V3SiO (Cmcm); HISS; theoretical energy band gap 0.00 eV
ordered Sn$_{0.2}$Ge$_{0.2}$Si$_{0.6}$ (C2/m, monoclinic); HSE06; theoretical energy band gap 0.88 eV
ordered La$_4$WTe$_2$Se$_{0.5}$S$_{0.5}$ (C2/m, monoclinic), in the La$_8$Sb$_2$Te$_4$SeS lattice; HSE06; theoretical energy band gap 0.00 eV
ordered ZnSe$_{0.125}$Te$_{0.875}$ (Pmm2, orthorhombic), shear strain of +2.4% between the [100] and [001] directions; HSE06; theoretical energy band gap 1.93 eV